[BLYP] Mg₃SeO₂ in Cmc2₁, orthorhombic (remark: doubtful: the cell and its end members may not have kept one structure): ΔH_mix relative to MgSe (P63mc) and MgO (P63mc) = 59.82 meV per atom